Simulation summary

Within rev-vdW-DF2, Ru(PF3)5 on PF3-precovered Ru(0001) (1.9 PF3/nm²) (lateral cell area: 1.59 nm²) is found to have a longest Ru-P bond length within the adsorbate of 2.26 Å and a longest F-P bond length within the adsorbate of 1.59 Å.